crystal & symmetry & case & method & result \\
\hline
ZrCu₂P₂ (011̄1) & P3̄m1 & - & RPBE & DFT (RPBE) adsorption energy for H* 0.75 eV; E_ads of OH (RPBE) -0.47 eV; RPBE adsorption energy of H relative to that of OH 1.22 eV \\
NpCu₂Si₂ (101) & I4/mmm & - & RPBE & DFT (RPBE) adsorption energy for H* -0.60 eV; E_ads of CO (RPBE) -1.55 eV; RPBE adsorption energy of H relative to that of CO 0.95 eV \\
ThTcRuP₂ (001) & I4̄m2 & - & RPBE & DFT (RPBE) adsorption energy for H* -0.52 eV; DFT (RPBE) adsorption energy for N* -0.96 eV; RPBE adsorption energy difference E_ads(H) − E_ads(N) 0.44 eV \\
Ac₂SbTe (001) & P4/mmm & - & RPBE & DFT (RPBE) adsorption energy for H* 0.06 eV; E_ads of CO (RPBE) -0.34 eV; RPBE adsorption energy of H relative to that of CO 0.40 eV \\
NdMgNi4 & F-43m & (111) surface & RPBE & DFT (RPBE) adsorption energy for H* -0.81 eV; DFT (RPBE) adsorption energy for N* -0.65 eV; RPBE adsorption energy difference E_ads(H) − E_ads(N) -0.16 eV \\
Rh2As & Fm-3m & (111) surface & RPBE & DFT (RPBE) adsorption energy for H* 0.24 eV; E_ads of CH₃ (RPBE) 1.03 eV; RPBE adsorption energy of H relative to that of CH₃ -0.79 eV \\
RhIrP & F-43m & (110) surface & RPBE & DFT (RPBE) adsorption energy for H* -0.40 eV; DFT (RPBE) adsorption energy for S* -1.01 eV; RPBE adsorption energy difference E_ads(H) − E_ads(S) 0.61 eV \\
Nd₄Ni₂PbSb₃ (001) & Pmm2 & - & RPBE & DFT (RPBE) adsorption energy for H* -0.22 eV \\